With ωB97M-V/SMD//B3LYP-D4, we obtain for the aqueous cleavage of the Sn-O bond of Sn(OH)3-OSn(OH)3 (a cluster model of SnO2) by two HF (3 further explicit waters, etchant at 1 mol/L, its parts already together, a path on which the metal first binds the new group) (remark: this method missed its lab check; the change with temperature is unreliable; the metal has fewer neighbors than in many solids, so may react far more easily than its film; the metal may hold too few waters; ωB97M-V's barriers on metals are below measured ones; forms with a further bridge, which can be much lower, were left out) a ΔG‡ at 80 °C (maximum rise in G from the reactants or any prior minimum) of 64.1 kJ mol⁻¹ and a log10 of the reaction rate per bond in 1/s from the Eyring equation at 80 °C with the preassociated etchant complex at 1 M of 3.4.